r2SCAN + spin-orbit coupling gives La6Ge3I5 (C2/m) (r2SCAN structure, axes b < c < a) (remark: without dispersion, so weakly bound layers or chains may lie too far apart) a ρλ (constant λ, from direction-averaged σ) of 72.5 ×10⁻¹⁶ Ω m².
DFT (PBEsol) gives Ir5Mg2B2As (P4/mbm) (DFT-r2SCAN optimised crystal structure) a (ρ₀λ)_a, constant mean free path of 29.6 ×10⁻¹⁶ Ω m², a ρλ along the c axis at constant λ of 9.05 ×10⁻¹⁶ Ω m² and a ρλ (constant λ, from direction-averaged σ) of 16.9 ×10⁻¹⁶ Ω m².
r2SCAN + spin-orbit coupling gives delta-Ni3Ta (r2SCAN cell and atomic positions, with b > c > a) a (ρ₀λ)_a, constant mean free path of 13.1 ×10⁻¹⁶ Ω m², a (ρ₀λ)_b, constant mean free path of 10.4 ×10⁻¹⁶ Ω m², a ρλ along the c axis at constant λ of 26.4 ×10⁻¹⁶ Ω m² and a ρλ (constant λ, from direction-averaged σ) of 14.2 ×10⁻¹⁶ Ω m².
DFT (r2SCAN) gives InCa2N (Cmcm) (r2SCAN cell and atomic positions, with b > c > a) a (ρ₀λ)_a, constant mean free path of 17.0 ×10⁻¹⁶ Ω m², a (ρ₀λ)_b, constant mean free path of 515 ×10⁻¹⁶ Ω m², a ρλ along the c axis at constant λ of 33.1 ×10⁻¹⁶ Ω m² and a ρλ (constant λ, from direction-averaged σ) of 33.0 ×10⁻¹⁶ Ω m².
r2SCAN + spin-orbit coupling predicts that CoSn-type PbRh (DFT-r2SCAN optimised crystal structure) has a (ρ₀λ)_a, constant mean free path of 56.1 ×10⁻¹⁶ Ω m², a ρλ along the c axis at constant λ of 6.50 ×10⁻¹⁶ Ω m² and a ρλ (constant λ, from direction-averaged σ) of 15.8 ×10⁻¹⁶ Ω m².
RPBE gives hcp elemental ruthenium (remark: not checked against measurements) a (ρ₀λ)_a, constant mean free path of 5.26 ×10⁻¹⁶ Ω m², a ρλ along the c axis at constant λ of 3.88 ×10⁻¹⁶ Ω m² and a ρλ averaged over directions at constant λ of 4.70 ×10⁻¹⁶ Ω m².
DFT (r2SCAN) predicts that AlBaGeF (P4/nmm) (DFT-r2SCAN optimised crystal structure) has a (ρ₀λ)_a, constant mean free path of 64.9 ×10⁻¹⁶ Ω m², a ρλ along the c axis at constant λ of 32200 ×10⁻¹⁶ Ω m² and a ρλ (constant λ, from direction-averaged σ) of 97.3 ×10⁻¹⁶ Ω m².
DFT (PBEsol) gives Heusler AlZrCu2 (DFT-r2SCAN optimised crystal structure) a ρλ at constant λ of 12.2 ×10⁻¹⁶ Ω m².